Calculated properties

cyclo-CCCH2CH2CCCHCH adsorbed on Ru(0001) | rev-vdW-DF2 | smallest bond length between C of the adsorbate and Ru of the surface: 1.99 angstrom | longest C-C bond length in the adsorbate: 1.55 angstrom